Computed values

Task: estimate the DFT-PBEsol result for NaSnSb (P63mc, hexagonal) (remark: doubtful).
Answer: calculated HOMO-LUMO gap 0.000 eV

Task: estimate the SCAN result for substitutional I on the Te site (site 2 of 5) in BiSb3SeTe5 (Cm, monoclinic) (1-in-15 replacement).
Answer: calculated HOMO-LUMO gap 0.000 eV

Task: estimate the DFT-r2SCAN result for C substituting for N (site 2 of 2) in YSc2N3 (C2/c) (16.7% C).
Answer: calculated HOMO-LUMO gap 0.000 eV

Task: estimate the PBE+D3(BJ) result for substitutional Sc on the Mo site (next to 4 S and 2 Te) in ordered MoTe0.75S1.25 (Cm, monoclinic) (25% Sc doping).
Answer: calculated HOMO-LUMO gap 0.000 eV